Computed values

cubic ordered Sn0.5Ge0.5 (F-43m) by PBE → cell parameter a 6.214 Å, ρ_calc 5.297 g/cm³, mean distance to the closest neighbouring atom 2.691 Å, Sn–neighbour distance averaged over the 4 closest atoms 2.691 Å
Zn2NCl (P3m1), neutral Zn vacancy (3-fold site), under +2% of biaxial strain in the (0001) plane (on the ordered crystal's own axes), 36-atom cell by PBE+D3(BJ) → calculated HOMO-LUMO gap 0.182 eV
ordered Sb2Se1.5Te1.5, Se-site S (S_Se) (6-fold site) in a sheet, substituted fraction x = 1/6 by PBEsol → ionization potential (IP) 4.99 eV
Ta2O5 (Pmmn), (010) surface, 13.1 Å film by r²SCAN → surface energy σ 0.82 J/m2
orthorhombic Ga2Al6SiN7 (Fmm2), dopants close together by MACE-MPA-0 (machine-learned potential) → pair binding energy (negative = bound) -1.981 eV
rhombohedral NaLiNb2O6 (R3), neutral Li-on-Nb antisite defect (Li_Nb) (site 1 of 2), supercell of 40 atoms by LDA → total spin moment per cell 4 μB, max. atomic spin moment m_s 0.649 μB
trigonal TlGaPAs (P3m1), (11-20) surface plane, 8.2 Å slab by PBE (remark: doubtful: it includes the strain energy of another functional's geometry) → surface energy σ 0.24 J/m2
tetragonal ordered Ge0.5Si0.5O2 (P-421m) by PBE → cell parameter a 4.348 Å, unit cell dimension c 5.604 Å, ρ_calc 5.163 g/cm³, mean distance to the closest neighbouring atom 1.801 Å, shortest nearest-neighbor distance 1.784 Å
B1 LiF, (110) surface plane, 21.3 Å slab by HSE06@PBE → conduction band minimum below the vacuum level 0.93 eV; vs observed: LiF (Fm-3m): electron affinity = 1 eV (nanostructure, 15 nm nanocrystalline film on Si(001), not epitaxial, (e)
MgBrI (P3m1), sheet, 2 layers by HSE06@PBE → calculated minimum direct band gap 4.332 eV
monoclinic In3AlGaAs5 (Cm) by PET-OMAD-S+D3(BJ) (machine-learned potential) → polycrystalline P-wave velocity 4.312 km/s, transverse wave speed c_T in a polycrystalline solid 2.271 km/s, Debye temperature from elastic wave velocities 258.1 K
monoclinic ReGe2 (C2/m), (100) surface plane, 8.0 Å slab by r²SCAN → surface energy σ 1.70 J/m2
orthorhombic ordered GeTe0.5Se0.5 (Pmc21), nanosheet, 3-layer by LDA (remark: doubtful) → ionization potential (IP) 4.36 eV
monoclinic In5GaP3Sb3 (Pm) by PBEsol → E_f -0.09 eV per atom
Sn2GeS2Se4, Se-site As (As_Se) (site 1 of 4) in a sheet, 8.33% As substitution by PBE (remark: doubtful) → WF 4.74 eV
InAs, (110) slab, ~9 Å thick by PBEsol → cell parameter a 4.307 Å, lattice constant b 6.091 Å, mean distance to the closest neighbouring atom 2.620 Å, separation of the outermost nuclei along the surface normal 7.025 Å
trigonal Ga3AlIn2N6 (P31m), (10-10) surface plane, 14.8 Å slab by HSE06@PBE → calculated minimum direct band gap 2.404 eV
monoclinic TiSnS2Se2 (P2/m) by LDA → near-Fermi-level density of states (DOS, window half-width ≈ 0.2 eV) 0.271 states/eV per atom, polycrystalline shear modulus in the Voigt-Reuss-Hill approximation 21.42 GPa, E_VRH 55.53 GPa, VRH Poisson's ratio 0.296
hexagonal TiO2 (P6222), (11-20) surface plane, 6.7 Å slab by HSE06 → calculated minimum direct band gap 4.259 eV; vs observed: bulk TiO2 (anatase, I41/amd): smallest direct gap = 3.5 eV
monoclinic NbWHf2O8 (Pm) by MACE-MPA-0 (machine-learned potential) → atomic volume 12.7 Å³/atom
rhombohedral Sc2Se2Te (R-3m), nanosheet, 3-layer by rev-vdW-DF2 → conduction band minimum below the vacuum level 4.80 eV
monoclinic TaWS2Te2 (Cm), nanosheet, layer count 1 by r²SCAN+D3(BJ) (remark: doubtful) → WF 5.65 eV
monoclinic Co5Cu (Cm) by PBE → magnetic moment 1.35 μB per atom
cubic B4SbP3 (P-43m), neutral P vacancy defect (Vac_P), supercell of 32 atoms by PBE → total spin moment per cell 0.926 μB, max. atomic spin moment m_s 0.033 μB
TaNbV2O10 (Pm), neutral V vacancy (4-fold site), 28-atom cell by PBE (remark: doubtful) → total spin moment per cell 3 μB
In2GaAsSb2 (Imm2) by PBEsol → lowest zone-center optical phonon frequency (negative if imaginary) 40.84 cm-1
YScNb2O8 (P2), neutral Nb interstitial, 24-atom cell by LDA (remark: doubtful: the moment doesn't fit the electron count, so bands are partly filled on this k-mesh) → calculated maximum gap around the Fermi energy 1.943 eV, calculated HOMO-LUMO gap 0.000 eV
Zn4CdS3Se2 (Cm) by PBE → atomic volume 22.6 Å³/atom
trigonal Pb3SSeTe (P3m1), (11-20) surface plane, 6.5 Å slab by r²SCAN → conduction band minimum below the vacuum level 3.94 eV
FeCo (Pm-3m) by LDA → magnetic moment 2.15 μB per atom; vs observed: saturation moment per atom = 2.5 μB (0 K)
CoPtNi (Imm2) by PBE → near-Fermi-level density of states (DOS, window half-width ≈ 0.2 eV) 0.965 states/eV per atom, Fermi velocity averaged over the Fermi surface 3.219 10⁵ m/s, spin polarization near the Fermi level -63.34 %, max. atomic spin moment m_s 1.966 μB
cubic NiSi2 (Fm-3m), Ni-site Cu (Cu_Ni), substituted fraction x = 1/8 by LDA → substitutional energy 1.88 eV